Calculated properties

[PBE] GePd6Si2 in P-6, hexagonal, -1.5% uniaxial strain along [0001]: DOS near E_F (about ±0.2 eV) = 0.220 states/eV per atom, strain energy per atom = 0.729 meV/atom, stress along the uniaxial loading direction (positive for tension) = -0.930 GPa
[PBE] CHfNZr in P4/mmm, tetragonal: DOS near E_F (about ±0.2 eV) = 0.231 states/eV per atom, ⟨v_F⟩ = 8.595 10⁵ m/s, G_H = 189.7 GPa, polycrystalline Young's modulus (Hill) = 455.4 GPa, single-crystal elastic constant C11 = 500.9 GPa, single-crystal elastic constant C12 = 148.4 GPa